formula  space group  method  result
monoclinic Sr3Ba3S2Te2Se2  P2/m, monoclinic  r2SCAN  ρ_calc 4.527 g/cc; mean nearest-neighbour (NN) spacing 3.222 Å; a 7.992 Å; unit-cell edge length b 4.650 Å; lattice constant c 11.37 Å; angle β between the conventional lattice vectors a and c 90.67 °
Mg2PtS4  Imma  r2SCAN  ρ_calc 4.438 g/cc; mean nearest-neighbour (NN) spacing 2.405 Å; a 7.217 Å; unit-cell edge length b 7.375 Å; lattice constant c 10.46 Å; average distance d_avg from Pt to the 6 nearest atoms 2.416 Å